When the etch step (*Ge)(*GeH)GeCl2 → the surface without it + GeCl2(g) (GeCl2 leaving; once the site has reacted with 1 HCl) on slab of Ge(110) whose top-layer atoms are each capped with one H (1.36 nm² cell) is calculated with r²SCAN+rVV10, the zero-point correction to the activation barrier is -0.05 eV and the ZPVE correction to the reaction energy with the products desorbed and separated is -0.05 eV.
We ran r²SCAN with a full core hole on an O atom (neighbours Ga at 1.88 Å (which has 5 O), Ga at 1.89 Å (4 O), Ga at 1.95 Å (4 O); 2.91 Å from the defect) at an O vacancy (charge 0; the missing O was bonded to 3 Ga; nearest metals Ga at 2.1 Å, Ga at 2.1 Å, Ga at 2.3 Å, Ga at 3.0 Å and Ga at 3.2 Å) in amorphous Ga2O3 (remark: such values missed their lab check; a learned potential made the glass) and found that its O K-edge XAS onset shift vs. the same atom in the defect-free structure is -0.47 eV and its defect-induced shift of the same atom's O K-edge absorption centroid is -0.17 eV.